{"formula": "CdxZn1−xO (x = 0.1875)/CdxZn1−xO (x = 0.25) heterojunction, pseudomorphic on Cd0.1875Zn0.8125O(0001)", "xc": "HSE06 with spin–orbit coupling", "CBO (Cd0.25Zn0.75O relative to Cd0.1875Zn0.8125O) [eV]": -0.0862, "calculated band gap of Cd0.1875Zn0.8125O [eV]": 1.96, "calculated band gap of Cd0.25Zn0.75O [eV]": 1.90}
{"formula": "Heusler GaFeCo2", "xc": "r²SCAN", "K_0 [GPa]": 203}
{"formula": "GaN/AlxGa1−xN (x = 0.125) heterojunction, pseudomorphic on GaN(0001)", "xc": "HSE06 with spin–orbit coupling", "remark": "this method failed a lab check: barrier for holes", "VBO (GaN relative to Al0.125Ga0.875N) [eV]": 0.0888}
{"formula": "Cu3NbS4 (100)/Ba3W2O9 (11-23), lattice match 2", "xc": "r2SCAN+rVV10 with HSE06 band edges", "VBO (Cu3NbS4 relative to Ba3W2O9) [eV]": 2.48, "CBO (Cu3NbS4 relative to Ba3W2O9) [eV]": 0.134}